Computed values

With r²SCAN+rVV10, we obtain for hexagonal Sr$_3$Pt$_2$Bi$_2$I [P6$_3$/mmc, No. 194] a spin polarisation of the current, negative for the minority spin of 0.0 %, a root-mean-square Fermi velocity of 4.64 10⁵ m/s, a lowest plasma frequency of any direction of 0.41 eV, a resistivity times mean free path of 39.1 10⁻¹⁶ Ω m², a resistivity times mean free path, along the best axis of 26.9 10⁻¹⁶ Ω m² and a resistivity times mean free path, along the worst axis of 428.3 10⁻¹⁶ Ω m².
With r²SCAN, we obtain for hexagonal Ti$_2$GaN [P6$_3$/mmc, No. 194] a spin polarisation of the current, negative for the minority spin of 0.0 %, a lowest plasma frequency of any direction of 3.77 eV, a highest plasma frequency of any direction of 3.84 eV, a resistivity times mean free path of 15.3 10⁻¹⁶ Ω m², a resistivity times mean free path, along the best axis of 13.9 10⁻¹⁶ Ω m² and a resistivity times mean free path, along the worst axis of 16.1 10⁻¹⁶ Ω m².